B3LYP-D4/C-PCM with no outer waters gives the water-solvated [Cr(HO2)2(OH)(H2O)3] complex (octahedral, quartet, ligand bound by 2 O, protonated at O ×2; ligand, in any protonation state: peroxide) a shortest Cr–O(ligand) bond length of 1.922 Å, a longest bond length from Cr to the ligand's O of 1.930 Å, a Cr–OH distance of 1.917 Å, a minimum Cr–O(H2O) bond distance of 2.100 Å and a d_max(Cr–OH2) of 2.111 Å. B3LYP-D4/C-PCM with no outer waters predicts that aqueous [CrO2(O2)(H2O)] (roughly trigonal bipyramidal, singlet, ligand bound by 2 O; ligand, in any protonation state: peroxide) has a shortest Cr–O(ligand) bond length of 1.793 Å, a longest bond length from Cr to the ligand's O of 1.843 Å, a r(Cr-oxo) of 1.573 Å and a r(Cr–O_water) of 1.987 Å.